Simulation summary

When Ba₂Ag₄CuGe₃ (P4̄m2) (ε_biax = +1.5% in the (001) plane, all other strains zero) is calculated with r2SCAN, the optical reflectance for 589 nm light is 55.90 %, the refractive index at a wavelength of 589 nm is 2.099, the extinction coefficient k at 589 nm is 3.072, the refractive index at a wavelength of 193 nm is 1.167 and the extinction coefficient k at 193 nm is 1.720. We ran PBEsol on MoCu₃ (Pmmn) and found that its optical reflectance for 589 nm light is 56.71 %, its refractive index at a wavelength of 589 nm is 3.198, its extinction coefficient k at 589 nm is 3.454, its refractive index at a wavelength of 193 nm is 1.543 and its extinction coefficient k at 193 nm is 1.852. We ran PBEsol on CuGeNS (R3m) and found that its optical reflectance for 589 nm light is 47.38 %, its extinction coefficient k at 589 nm is 2.594 and its refractive index at a wavelength of 193 nm is 1.234. When titanium monoselenide (TiSe) (Pnma) is calculated with r2SCAN, the optical reflectance for 589 nm light is 47.72 %, the refractive index at a wavelength of 589 nm is 2.893, the extinction coefficient k at 589 nm is 2.642, the refractive index at a wavelength of 193 nm is 2.089 and the extinction coefficient k at 193 nm is 2.167. When Ti₄PbSn (P6̄m2) is calculated with PBEsol, the optical reflectance for 589 nm light is 53.45 %, the refractive index at a wavelength of 589 nm is 3.119, the extinction coefficient k at 589 nm is 3.136 and the extinction coefficient k at 193 nm is 2.933.